Simulation summary

We ran DFT (PBEsol) on Cu1 O2 Sn1 (Imma) and found that its volume is 16.7 A^3/atom.
When Hf1 O9 Pb3 Zr2 (Cmmm) is calculated with MACE-MPA-0 (machine-learned potential), the volume is 14.8 A^3/atom.
We ran PET-OMat-S (machine-learned potential) on Mo1 Sn1 Te6 Ti1 (Cm) and found that its volume is 28.2 A^3/atom.
When Al1 As1 In1 P1 (Pmm2) ((001) biaxial strain, ε = +1.2%) is calculated with DFT (PBE), the volume is 25.1 A^3/atom.